Computed values

compound, space group, functional, formation energy [eV/atom]
Li3USn2Se6, C2/m, r2SCAN, -1.1
Au3InAl, P21/m, r2SCAN, -0.3
K2Ag2TiS4, C222, r²SCAN+rVV10, -1.1
MnRh5Zn4, "P4/mmm, tetragonal", r2SCAN, -0.4
Ag4F3Se, "I4/mmm, tetragonal", r2SCAN, -0.9
La2SrTe4, "Cmcm, orthorhombic", r²SCAN+rVV10, -1.9
BrF2Tl, "C2/m, monoclinic", r²SCAN+rVV10, -1.5
HfIn2Ni2Pd2Zr, "P-4m2, tetragonal", r2SCAN, -0.6
Ba2Cl8KMn, "P-1, triclinic", r²SCAN+U+rVV10, -2.2
Au15Ca2Sb2, "R-3m, rhombohedral", r2SCAN, -0.3
Pd2ScTi, "Fm-3m, cubic", r2SCAN, -0.7
CrO6TaY, "P-31c, trigonal", r²SCAN+U, -3.0
CsNpO8S2, "P21/c, monoclinic", r²SCAN+U, -2.3
Cl6KRhSr, "P-31c, trigonal", r²SCAN+rVV10, -1.8
C7H8BrNO2S, P21/c, r²SCAN+rVV10, -0.2
Fe2CoPtN, P4/mmm, r2SCAN, -0.2
CaGaO5Te, "C2/c, monoclinic", r2SCAN, -1.9
HfPt4Zn2Ga, P4/mmm, r2SCAN, -0.8
Pd3Cu2Si, Cmmm, r2SCAN, -0.3
AgCl6PdRb, "P312, trigonal", r²SCAN+rVV10, -1.0
Mn5Si, "P4/mmm, tetragonal", r2SCAN, -0.1
Li3PuO4, I4/mmm, r2SCAN, -2.6
MgRh2Y2, "C2/c, monoclinic", r2SCAN, -0.7
InMn2O6Pa, "R3, rhombohedral", r²SCAN+U, -2.6